First-principles data

We ran r2SCAN+rVV10//rev-vdW-DF2 on the reaction Ru(C2H5)Cp(CO)2* → Ru(C2H4)Cp(CO)2* + H* on Ru(10-15) precovered with 11.8 H per nm² (lateral cell area: 1.69 nm²) (remark: the same calculation in rev-vdW-DF2 missed its lab check on clean surfaces' barriers; the barrier may be too high, as the path starts above the reactants' lowest state) and found that its transition-state energy relative to the adsorbed reactant is 1.35 eV and its Ea,app (from the gas-phase reactant) is -1.24 eV.
We ran r2SCAN+rVV10//rev-vdW-DF2 on the loss of one H atom from adsorbed CHCHCHCHCHCHO to the Rh(100) surface, leaving CHCHCCHCHCHO* and H* (remark: the same calculation in rev-vdW-DF2 missed its lab check) and found that its transition-state energy relative to the adsorbed reactant is 0.43 eV.
When HCOOH(ads) → HCO(ads) + OH(ads) on Cl-covered Mo(321), initial Cl coverage 7.2 atoms nm⁻² (lateral cell area: 1.11 nm²) is calculated with RPBE//rev-vdW-DF2 (remark: the layer rearranges into a higher form than its reference, and a lower one may exist; the reactant is unbound in this method, so this means little), the transition-state energy relative to the adsorbed reactant is 0.41 eV.
When Al(CH3CH(CH2)CH3)2Cl* → Al(CH3CH(CH2)CH3)Cl* + CH3CH(CH2)CH3* on the Al/Ru-terminated RuAl(110) surface is calculated with rev-vdW-DF2 (remark: this method missed its lab check), the transition-state energy relative to the adsorbed reactant is 0.22 eV and the Ea,app (from the gas-phase reactant) is -2.39 eV.
We ran r2SCAN+rVV10//rev-vdW-DF2 on AlClF2(ads) → AlF2(ads) + Cl(ads) on Al-terminated NiAl(100) (remark: the same calculation in rev-vdW-DF2 missed its lab check) and found that its transition-state energy relative to the adsorbed reactant is 0.45 eV and its Ea,app (from the gas-phase reactant) is -2.64 eV.
We ran r2SCAN+rVV10//rev-vdW-DF2 on the reaction Ir(MeCp)(cod)* → Ir(cyclo[C(CH2)CHCHCHCH])(cod)* + H* on Ir(211) precovered with 5.5 H per nm² (1.82 nm² cell, cod: 1,5-cyclooctadiene) (remark: the same calculation in rev-vdW-DF2 missed its lab check on clean surfaces' barriers; an adsorbate's ring lies on the surface, and has nearly left its metal; the barrier may be far too high, as the path may not begin at the reactant's lowest pose) and found that its transition-state energy relative to the adsorbed reactant is 0.68 eV.
We ran optB88-vdW//rev-vdW-DF2 on the reaction CH3CH(CH2)CH3* → CH3C(CH2)CH3* + H* on Al/Cu-terminated η2-CuAl(001) (axes b < c < a) (remark: the same calculation in rev-vdW-DF2 missed its lab check; the barrier may be too low, as DFT didn't follow the whole path) and found that its transition-state energy relative to the adsorbed reactant is 0.97 eV.
We ran optB88-vdW//rev-vdW-DF2 on the reaction Al(N(CH3)2)3* → Al(N(CH3)2)2* + N(CH3)2* on Al-terminated θ-CuAl2(001) precovered with 2.2 hfac per nm² (1.83 nm² cell, hfac: hexafluoroacetylacetonate) (remark: the same calculation in rev-vdW-DF2 missed its lab check on clean surfaces' barriers; the surface itself rearranges; the layer rearranges into a higher form than its reference, and a lower one may exist; the layer has a lower arrangement that the search missed; the search may have missed a lower arrangement of the layer) and found that its transition-state energy relative to the adsorbed reactant is 1.68 eV.
We ran r2SCAN+rVV10//rev-vdW-DF2 on the reaction Co(iPr-amd)2* → Co(CH3CH(CH2)NC(CH3)NCH(CH3)CH3)(iPr-amd)* + H* on Co/Si-terminated CoSi(100) precovered with 5.1 Cl per nm² (1.56 nm² cell, iPr-amd: N,N'-diisopropylacetamidinate) (remark: the same calculation in rev-vdW-DF2 missed its lab check on clean surfaces' barriers; the energy of spin polarization is rev-vdW-DF2's; includes a transfer of charge that depends on the cell, and is probably overstated; the surface itself rearranges; the layer rearranges into a higher form than its reference, and a lower one may exist; the slab's lower magnetic state isn't used; may be off by tenths of an eV, from the treatment of spin; may be bound too weakly, as this method favours another spin) and found that its transition-state energy relative to the adsorbed reactant is 1.22 eV.
We ran r2SCAN+rVV10//rev-vdW-DF2 on the reaction Hf(CH3O)(MeCp)2(CH3)* → Hf(cyclo[C(CH2)CHCHCHCH])(CH3O)(MeCp)(CH3)* + H* on Hf/N-terminated HfN(100) (remark: the same calculation in rev-vdW-DF2 missed its lab check) and found that its transition-state energy relative to the adsorbed reactant is 1.08 eV and its Ea,app (from the gas-phase reactant) is -1.77 eV.
When the reaction AlH3(N(CH3)3)* → AlH2(N(CH3)3)* + H* on Al-terminated D023-ZrAl3(110) is calculated with RPBE//rev-vdW-DF2 (remark: only an estimate, as no saddle converged), the transition-state energy relative to the adsorbed reactant is 0.06 eV and the Ea,app (from the gas-phase reactant) is -0.84 eV.
When the reaction Ni(dmap)2* → Ni(CH3N(CH3)CH2C(CH3)O)(dmap)* + H* on Ni/Si-terminated NiSi(111) precovered with 2.6 N(CH3)2 per nm² (1.54 nm² cell, dmap: 1-dimethylamino-2-propoxide) is calculated with RPBE//rev-vdW-DF2 (remark: the layer rearranges into a higher form than its reference, and a lower one may exist; a lower path, on which other bonds change too, may exist; the reactant is unbound in this method, so this means little), the transition-state energy relative to the adsorbed reactant is 2.47 eV.
We ran r2SCAN+rVV10//rev-vdW-DF2 on Hacac(ads) → acac(ads) + H(ads) on CoSi2(110) with mixed Co/Si termination (Hacac: acetylacetone (enol), acac: acetylacetonate) (remark: the same calculation in rev-vdW-DF2 missed its lab check) and found that its transition-state energy relative to the adsorbed reactant is 0.58 eV and its Ea,app (from the gas-phase reactant) is -1.32 eV.
We ran r2SCAN+rVV10//rev-vdW-DF2 on the loss of one H atom from adsorbed CH3CH2OH to the Pt(111) surface, leaving CH2CH2OH* and H* (remark: the same calculation in rev-vdW-DF2 missed its lab check) and found that its transition-state energy relative to the adsorbed reactant is 0.68 eV and its Ea,app (from the gas-phase reactant) is -0.19 eV.
We ran optB88-vdW//rev-vdW-DF2 on CH2NH2(ads) → CH2NH(ads) + H(ads) on Al-terminated Ni2Al3(10-11) (remark: the same calculation in rev-vdW-DF2 missed its lab check) and found that its transition-state energy relative to the adsorbed reactant is 1.01 eV.
When MoO(OH)Br2(ads) → MoO2Br2(ads) + H(ads) on Si-terminated Mo5Si3(110) is calculated with r2SCAN+rVV10//rev-vdW-DF2 (remark: the same calculation in rev-vdW-DF2 missed its lab check; the barrier may be too low, as DFT didn't follow the whole path), the transition-state energy relative to the adsorbed reactant is 1.43 eV.